Crystal & Symmetry & Case & Theory & Remark & Result \\
\hline
diamond cubic Si & Fd-3m & Al on Si's site next to interstitial Cr, in its lowest form at each charge & HSE06 & - & change in formation energy at a hydrostatic volume change of -1.5% (charge 0) 119 meV; change in formation energy at a hydrostatic volume change of +1.5% (charge 0) -116 meV; change in formation energy at -2% biaxial strain in the (001) plane in the most favourable orientation (charge 0) 193 meV; change in formation energy at +2% biaxial strain in the (001) plane in the most favourable orientation (charge 0) -200 meV; change in formation energy at -1% strain under uniaxial stress along [110] in the most favourable orientation (charge 0) 38 meV; change in formation energy at +1% strain under uniaxial stress along [110] in the most favourable orientation (charge 0) -53 meV \\
cubic Y2O3 & Ia-3 & Ca on Y's site next to Hf on Y's site, charge +1, spin 1/2, on the Y site with 6 O at a mean 2.28 Å and the Y site with 6 O at a mean 2.28 Å, about C1 symmetry, nucleus: O with 4 Y at 2.26 to 2.35 Å, 2.83 Å from the atom with the most spin & DD-PBE0 on HSE06 geometries & - & isotropic ¹⁷O hyperfine coupling a -8.68 MHz; axial ¹⁷O hyperfine coupling b (A∥ = a + 2b) -11.1 MHz; quadrupole coupling eQVzz/h of ¹⁷O -1.62 MHz; net spin on the atom (in its Voronoi cell) 0.064 electrons \\
beta-Ga2O3 & C2/m & Re on Ga's site, on the Ga site with 4 O neighbours at a mean 1.84 Å, net spin 0 μB at charge +4 and 1 μB at charge +3, in a metastable form at charge +3 & r2SCAN & one vibration describes it poorly; the host also self-traps holes; such barriers missed their lab check, and real ones can be far lower & classical capture barrier from the configuration-coordinate curves (hole capture at charge +3) 0.38 eV; Marcus capture barrier (hole capture at charge +3) 0.22 eV \\
bare (1-102)-oriented α-Al$_2$O$_3$ substrate & - & ordered monolayer of the sulfonic acid C12H26O3S (R-SO3H → RSO3* + H*, R = dodecyl, H* on a surface anion), packing density 2.74 molecules/nm², 2 per supercell & rev-vdW-DF2 & this kind of calculation missed its lab check; such changes were mostly too negative & change in work function on coating (the step in the vacuum level, with no band bending) -0.73 eV \\
niobium subnitride & P-31m, no. 162 & tantalum diffusing interstitially & RPBE on r2SCAN geometries & not checked against measurements; a lower, disordered structure isn't counted; a lower path may be missing & migration barrier (within the (001) plane) 0.69 eV; solution energy at the highest saddle (against bulk Ta) 8.35 eV; migration barrier as a true interstitial, never resting on a host atom's site 0.34 eV \\
elementary step CCN* + * → CN* + C* on Pt(111) & - & - & rev-vdW-DF2 & - & C-C distance in the transition state (breaking bond) 1.88 Å; magnitude of the transition state's imaginary frequency (rigid slab) 342 cm-1; net Bader charge on the adsorbate in the transition state -0.44 e; zero-point correction to the forward barrier -0.06 eV \\
a-Ga-Zn-O (cation ratio Ga:Zn = 1:2) & - & O atom (bonded to 1 Ga and 2 Zn; to 2 Ga and 2 Zn without the defect; 2.06 Å from the defect) at an O vacancy holding one H (charge +1; as H on metal; the missing O was bonded to 1 Ga and 3 Zn; nearest metals Ga at 1.8 Å, Zn at 2.3 Å, Zn at 2.4 Å, Zn at 2.5 Å and Zn at 3.6 Å) & LAK on r2SCAN geometries & such values missed their lab check; a learned potential made the glass & quadrupole coupling C_Q of ¹⁷O 4.95 MHz \\
reaction of TaCl$_3$I$_2$ with HI to form TaCl$_2$I$_3$ and HCl in the gas phase & - & - & PW6B95-D3(BJ)//ωB97X-D3(BJ) & the same calculation in ωB97M-V missed its lab check on transition metals' reaction enthalpies & reaction enthalpy at 298 K 8.5 kJ/mol \\
hydroxylated m-HfO$_2$(-111) with terminal and bridging OH coverages of 2.3 and 2.3 nm⁻² & - & surface O atom (bonded to Hf, and to Co of the adsorbate; accepting an H bond from O; 0.1 Å below the adsorbate-free surface's top heavy atom) beside the adsorbed product of the step O-H* + CoCp2 → O-Co(C5H5)* + CpH, adsorption density 0.76 nm⁻² & r2SCAN on r2SCAN+rVV10 geometries & the product may have lower forms & Bader charge of O (ground state) -1.15 e \\
a-InGaZnO$_4$ surface at a coverage of 6.9 OH/nm² & - & band of the bend of OH bonded to two Zn (the higher in wavenumber of 2 such; one mode per cell) at the reacting site before the step O-H* + Si(OEt)4 → O-Si(OEt)3* + EtOH, cell covering 1.2 square nanometres & PBEsol & such values missed their lab check in r2SCAN+rVV10; one small patch, and a learned potential made the glass & harmonic wavenumber 695 cm-1 \\
amorphous In-Zn oxide (In:Zn = 1:2) & - & O atom (neighbours Zn at 1.93 Å (which has 4 O), Zn at 1.96 Å (4 O), In at 2.16 Å (6 O), Zn at 2.28 Å (5 O); 3.98 Å from the defect) at an O vacancy (charge 0; the missing O was bonded to 1 In and 3 Zn; nearest metals Zn at 1.5 Å, Zn at 1.7 Å, Zn at 1.8 Å, In at 2.8 Å and In at 2.9 Å) & HSE06 ΔSCF on r2SCAN geometries & not checked against measurements; a learned potential made the glass & core-level O 1s binding-energy shift (relative to its element's mean in the defect-free film) -0.18 eV \\
a-Ga-Zn-O (cation ratio Ga:Zn = 1:1) & - & O atom (neighbours Ga at 1.89 Å (which has 5 O), Ga at 1.97 Å (4 O), Zn at 2.05 Å (4 O), Zn at 2.11 Å (4 O)), no defects, quench #7, broadening = 1 eV, energy calibrated to expt. ZnO peak & r2SCAN with half a core hole & not checked against measurements; a learned potential made the glass & peak cross-section of the O K-edge absorption (the only peak) 1.31 Mb \\
Si$_2$Cl$_6$* dissociation to SiCl$_2$SiCl$_3$* and Cl* on Mo/Si-terminated t-MoSi$_2$(110) & - & - & harmonic transition-state theory on RPBE//rev-vdW-DF2 & the barrier may be too low, as DFT didn't follow the whole path; it probably has a faster way to split & log10 of the forward rate constant in s⁻¹ (200 °C) 11.8; log10 of the forward rate constant in s⁻¹ (300 °C) 11.9; log10 of the forward rate constant in s⁻¹ (400 °C) 12.0; log10 of the backward rate constant in s⁻¹ (300 °C, per site at unit coverages) 2.2; log10 of the reaction probability per collision from the gas (300 °C) -5.5 \\
a Ge dangling bond (backed by two Si and one Ge) near the interface of SiO2 on relaxed Si0.5Ge0.5(001) & - & 0.5 Å into the Si0.5Ge0.5 from interface 2, total charge 0, reaction: Ge-H → bare Ge + H on a nearby anion & r2SCAN & one path at one site in one model; the same calculation in HSE06 missed its lab check & forward barrier 1.89 eV \\
surface reaction SiH$_2$Cl$_2$* → SiH$_2$Cl* + Cl* over CoSi(100) (Co/Si termination) at a Me-amd coverage of 3.2 per nm² & - & 1.56 nm² cell, Me-amd: N,N'-dimethylacetamidinate & RPBE//rev-vdW-DF2 & not checked against measurements; it may split as it lands; the layer rearranges into a lower form than its reference; the layer has a lower arrangement that the search missed & reaction energy (each species adsorbed separately) 0.41 eV \\
a-In-Zn-O (cation ratio In:Zn = 5:1) & - & O atom (bonded to 4 In; 2.55 Å from the defect) at interstitial H (charge -1; as H on metal; nearest metals In at 1.8 Å, In at 2.1 Å, In at 2.8 Å, In at 3.1 Å and In at 3.2 Å) & r2SCAN & not checked against measurements; a learned potential made the glass; usually not the lowest form at this charge; without the cell's charged background, about 0.2 eV higher per unit of positive charge; with the core hole its sign may differ & initial-state O 1s binding-energy shift (relative to its element's mean in the defect-free film) 0.12 eV; initial-state O 1s binding-energy shift (relative to the same atom without the defect) -0.36 eV \\
a free-standing (101) film of 6 cation layers cut from tetragonal (P42/nmc) ZrO2 & - & indexed on a 3.6 × 3.6 × 5.2 Å cell, with 2 H2O taken up on each face, doped with 2 La for Zr and 1 O vacancy per 45 Å² cell, dopants in the middle layers & r2SCAN+rVV10 & not checked against measurements & mean effective coordination number of La 7.75; mean bond length of La 2.441 Å; mean Bader charge of La 2.15 e; shortest distance from La to La 3.82 Å; shortest distance from La to O vacancy 4.02 Å; mean change in the bond vectors far from the dopants 0.14 Å \\
gallium monophosphide & - & oxygen substituting for phosphorus complexed with zinc substituting for gallium (OP–ZnGa), most stable geometry for each charge state & HSE06 & the pair may not be bound; not checked against measurements & lowest principal value of the elastic dipole (positive if it expands the crystal) (charge -2, Fermi level at the valence band top) -15.1 eV; middle principal value of the elastic dipole (positive if it expands the crystal) (charge -2, Fermi level at the valence band top) -10.2 eV; highest principal value of the elastic dipole (positive if it expands the crystal) (charge -2, Fermi level at the valence band top) 2.5 eV \\
Al(CH$_2$CHCH$_2$)(CH$_3$CH(CH$_2$)CH$_3$)2(ads) on Al-terminated NiAl(100) & - & - & detailed balance with unit sticking on optB88-vdW//rev-vdW-DF2 & the same calculation in rev-vdW-DF2 missed its lab check on binding energies & log10 of the desorption rate constant in s⁻¹ (200 °C) -14.8; log10 of the desorption rate constant in s⁻¹ (300 °C) -8.8; log10 of the desorption rate constant in s⁻¹ (400 °C) -4.6 \\
pristine MgO(100) & - & ordered monolayer of the thiol C10H5F17S (R-SH → RS* + H*, R = 1H,1H,2H,2H-perfluorodecyl, H* on a surface anion), packing density 3.25 molecules/nm², 2 per supercell & BEEF-vdW on rev-vdW-DF2 geometries & not checked against measurements; protons moved, so the layer isn't quite the equation's product & reaction energy per molecule (from the uncoated surface and the gas, negative if favourable) -1.16 eV \\
amorphous In-Ga-Zn oxide (In:Ga:Zn = 3:2:1) & - & O atom (neighbours Ga at 1.88 Å (which has 4 O), Zn at 1.97 Å (4 O), In at 2.05 Å (5 O); 2.72 Å from the defect) at an O vacancy (charge 0; the missing O was bonded to 1 In and 2 Ga; nearest metals Ga at 1.5 Å, In at 1.9 Å, Ga at 2.2 Å, Ga at 3.4 Å and Ga at 3.5 Å) & LAK ΔSCF on r2SCAN geometries & not checked against measurements; a learned potential made the glass & core-level O 1s binding-energy shift (relative to its element's mean in the defect-free film) 0.02 eV \\
MoCp2Cl2 adsorbed on Mo(110) precovered with 9.1 CO per nm² & - & 1.75 nm² of surface per periodic cell & RPBE//rev-vdW-DF2 & the same calculation in rev-vdW-DF2 missed its lab check on clean surfaces; an adsorbed state may be short-lived & adsorption energy (negative if bound) 0.62 eV \\
O-vacancy defect near the interface between SiO$_2$ and GaN(1-100) & - & 0.7 Å deep in a-SiO$_2$, measured from interface 1 & r2SCAN & one site in one model; one charge is only metastable; the same calculation in HSE06 missed its lab check & transition level above valence band of GaN (+2/+1) -0.25 eV \\
a free-standing (010) film of 6 cation layers cut from polar orthorhombic (Pca21) ZrO2 & - & polar axis c, with 1 HCl taken up on each face per 27 Å² cell & LDA on r2SCAN+rVV10 geometries & not checked against measurements; the bare film is only metastable & energy change from the bare film (per HCl taken up, negative if favorable) -2.308 eV \\
polar orthorhombic (Pca21) Hf0.5Zr0.5O2 with Y on 6.25% of the cation sites and W on 3.12% of the cation sites & - & stress-free, one quasi-random Zr15Hf14Y2WO64 cell, uniform polarization reversal with oxygen crossing the cation planes, through Pbcm & LDA & not checked against measurements & switching barrier 146.5 meV per formula unit; energy of the reversed state relative to the start, with the dopants left in place 1.2 meV per formula unit; spontaneous polarization (half the charge switched along c) 67.0 μC/cm² \\
MFM capacitor at V = 0 (film: Pca21 Hf$_{0.5}$Zr$_{0.5}$O$_2$ (001), both electrodes: TaN (111) with Ta termination) & - & 8 cation planes thick, ordered alloy, rock-salt TaN strained to fit the film, abrupt single-domain model, polarization counted from cubic fluorite, with 1 O added for each outermost cation at its top interface & PBEsol on r2SCAN+rVV10 geometries & not checked against measurements; an electrode reconstructed & difference between the polarities in the two interfaces' mean electron barrier (polarized up minus down) -0.40 eV; energy difference between the polarities (polarized up minus down) 0.39 J/m² \\
perovskite-structured KNbO$_3$ & - & (111) orientation, film under +2% biaxial strain, in Cm, with pseudocubic a ≤ b ≤ c, single domain, 0 K, constant-strain (clamped) & r2SCAN+rVV10 with PBEsol's Born charges and ε∞ & this method missed its lab check; r2SCAN+rVV10 missed a lab check of how strain shifts anatase's soft mode & polarization induced by 1 MV/cm (normal to the film, in the softer sense) 2.54 μC/cm²; energy density stored at 1 MV/cm (normal to the film, in the softer sense) 1.27 J/cm³ \\
aqueous-phase conversion of [Pt(NO$_3$)(H$_2$O)$_3$]⁺ to [Pt(NO$_3$)(OH)(H$_2$O)$_2$] with release of H⁺ & - & ligand, in any protonation state: nitrate & r2SCAN-D4/SMD//B3LYP-D4 with no outer waters and a literature proton hydration energy & the same calculation in ωB97M-V/SMD missed its lab check; the method's mean absolute error on like measurements is 4.0 log units & pKa at 25 °C -1.2 \\
gallium mononitride & P6$_3$mc, no. 186 & PKA on the N sublattice, wurtzite, coordinated by 4 Ga, 192-atom supercell at 0 K, recoil direction about 3° from [000-1] and 3° from the direction to a bonded neighbor, impact parameter 0.1 Å with the Ga atom 1.9 Å ahead, single trajectory at a recoil energy of 74 eV & r2SCAN & not checked against measurements; the pseudopotentials are a few % off in the closest collision & potential energy over the perfect crystal's (at the trajectory's highest frame) 61.40 eV \\
Al/Ru-terminated RuAl(110) with N in a subsurface interstitial position & - & 5.3 N/nm² adlayer (4 per cell), weakest-bound atom placed in its most stable position 2.15 to 4.3 Å beneath the surface, all others adsorbed & rev-vdW-DF2 & - & height of N above the clean surface's top atoms -4.21 Å; distance from N to the nearest Al 1.83 Å; distance from N to the nearest Ru 2.11 Å; distance from N to the nearest other N of the layer 6.16 Å; Bader charge of N -1.64 e \\
the gas-phase ligand exchange MoO2Br2 + SiCl(CH3)3 → MoO2BrCl + SiBr(CH3)3 & - & - & ωB97X-D3(BJ) & - & Mo-Cl distance (new bond in the first product) 2.24 Å; Mo-Cl Mayer bond order (new bond in the first product) 1.00; Hirshfeld charge on the Mo in the first product 0.86 e; Si-Br distance (new bond in the second product) 2.24 Å; Si-Br Mayer bond order (new bond in the second product) 1.06; Hirshfeld charge on the Si in the second product 0.37 e \\
Rh in place of one Si atom 1.9 Å below the Si-terminated TaSi2(10-12) surface & - & - & rev-vdW-DF2 & this method missed its lab check on pure metals & substitution energy (Rh taken from solid Rh, Si returned to solid Si) 0.71 eV; segregation energy (from the like site 4.2 Å deep, negative if this site is favored) -0.43 eV \\